DFT results

formula, space group, functional, volume [Å3/atom]
Ga3PAs2, P3m1, PET-MAD-S 1.6+D3(BJ) (machine-learned potential), 21.6